orthorhombic LiAgO₂ [Pmna, no. 53]; HSE06 hybrid DFT; net moment 0.00 μB/atom
orthorhombic RbCeHgSe₃ [Cmcm, no. 63]; r²SCAN+rVV10; net moment 0.00 μB/atom
trigonal ThOsCl [P-3m1, no. 164]; r²SCAN+rVV10 (remark: the magnetic order is undecided); net moment 0.05 μB/atom
Rb2Mn3Se4 [C222]; r2SCAN meta-GGA; net moment 0.56 μB/atom